DFT results

Compound	Space group	System	Theory	Remark	Result
B penetration TS at TiSi(210) (Si/Ti-terminated)	-	axes b < c < a, 1.0 B atoms/nm², between its most stable site up to 2.15 Å deep and that 2.15 to 4.3 Å deep	rev-vdW-DF2	-	height of B above the clean surface's top atoms -4.00 Å; distance from B to the nearest Si 1.98 Å; distance from B to the nearest Ti 2.01 Å; Bader charge of B -1.53 e
aqueous Si-N bond scission in Si(NHSiH3)2(NH2)-NH2 (a cluster representing silicon nitride) by HF in the presence of H3O⁺	-	3 extra explicit water molecules, etchant 1 M with components pre-complexed, second non-lowest alternative, associative route	PBE0-D3(BJ)/SMD//B3LYP-D4	this method missed its lab check; rough, as a constrained structure stands in for a saddle; ωB97M-V's Si-N barriers are far below those from measured etch rates	Gibbs energy barrier at 25 °C (largest rise from the reactants or any minimum reached first) 38.9 kJ/mol
reaction Al(C2H5)2(acac)* → Al(C2H5)2* + acac* on Al/Cu-terminated η2-CuAl(001) (axes b < c < a)	-	acac: acetylacetonate	RPBE//rev-vdW-DF2	no saddle, and the path may rise further	energy of the proposed path's top above the adsorbed reactant 1.16 eV; energy of the proposed path's top relative to the gas-phase reactant 0.87 eV
amorphous MgAl2O4	-	one Kr atom, at one cell's lowest site, centred 1.63 Å from the nearest atom of the undisturbed glass, closest contact Kr to O 2.63 Å, at rest	r²SCAN+rVV10	a learned potential made the glass; bonds of the glass change	Bader charge of Kr -0.04 e; largest displacement of an atom of the glass 1.36 Å; strain energy of the glass 1.30 eV
hydroxylated α-cristobalite SiO2(101) (single silanols, 4.9 OH/nm²)	-	band of the symmetric Mo-Cl stretch of Cl bonded to Mo (one mode per cell) at the reacting site before the step O-MoCl4* + AlEt3 → O-MoEtCl3* + AlEt2Cl (earlier: MoCl5 binds at O-H and loses Cl as HCl), 1.6 nm² surface cell	PBEsol	not checked against measurements	infrared intensity (per cell, field normal to the surface) 24 km/mol
N on O's site near the interface of amorphous HfO2 on amorphous InGa3Zn2O8	-	1.9 Å into the amorphous HfO2 from interface 1, at a site bonded to 3 Hf + 1 Zn	r²SCAN	one site in one model; includes a wider rearrangement of the stack; the same calculation in HSE06 missed its lab check	effective correlation energy U (charge +1) 0.67 eV; effective correlation energy U (charge 0) -0.64 eV
Ni3Si	#221	vacancy-mediated migration of iridium, at a Ni lattice site with a paired Ni vacancy, rich limits bounded by the pure elements or by spontaneously forming vacancies, no competing compounds included	r²SCAN	this method missed its lab check; diffusion in real samples may be far faster	activation energy of diffusion with equilibrium vacancies (Ni-rich) 2.84 eV; activation energy of diffusion with equilibrium vacancies (Si-rich) 2.26 eV
reaction of [NbO(C2H4NO2)(OH)2(H2O)] with C2H5NO2 in water to give [NbO(C2H4NO2)(C2H5NO2)(OH)2] and H2O	-	ligand, in any protonation state: glycinate	ωB97M-V/C-PCM//B3LYP-D4 with no outer waters	not checked against measurements, and ωB97M-V/SMD's mean absolute error on binding constants is 9.3 log units	log10 of the equilibrium constant at 25 °C 2.7
BeO	#186	wurtzite phase, under pure shear stress on the (0001) plane in the [2-1-10] direction	r²SCAN	-	distance between the Be-O neighbours that the load stretches most (at 38.5% shear strain) 1.811 Å
sapphire (Al2O3)	-	chlorine–germanium complex (Cl_O–Ge_Al), lowest-energy configuration for each charge state	HSE06	not checked against measurements	change in formation energy at a hydrostatic volume change of -1.5% (charge 0) 534 meV; change in formation energy at a hydrostatic volume change of +1.5% (charge 0) -525 meV; change in formation energy at -2% biaxial strain in the (001) plane (charge 0) 1289 meV; change in formation energy at +2% biaxial strain in the (001) plane (charge 0) -1253 meV; change in formation energy at -1% strain under uniaxial stress along [100] in the most favourable orientation (charge 0) 189 meV; change in formation energy at +1% strain under uniaxial stress along [100] in the most favourable orientation (charge 0) -250 meV
amorphous indium gallium oxide with an atomic In:Ga ratio of 1:2	-	O atom (bonded to 4 In; 3.46 Å from the defect) at an O vacancy holding one H (charge -1; as H on metal; the missing O was bonded to 2 In and 2 Ga; nearest metals In at 1.8 Å, Ga at 2.0 Å, In at 2.1 Å, Ga at 2.5 Å and Ga at 3.7 Å)	HSE06 on r²SCAN geometries	such values missed their lab check; a learned potential made the glass; metals trap two of the electrons, and in HSE06 such forms are almost never as stable as charge +1	quadrupole coupling C_Q of ¹⁷O -3.45 MHz
cubic Y2O3	-	aluminum–nitrogen complex (Al_Y–N_O), charge 0, spin 1/2, on the Y site with 6 O at a mean 2.28 Å, about C1 symmetry, nucleus: O with 4 Y at 2.22 to 2.31 Å, 4.69 Å from the atom with the most spin	HSE06	-	principal ¹⁷O hyperfine value (smallest in size) -2.42 MHz; principal ¹⁷O hyperfine value (middle in size) -2.53 MHz; principal ¹⁷O hyperfine value (largest in size) -6.37 MHz; core-polarization part of the isotropic ¹⁷O hyperfine coupling 0.95 MHz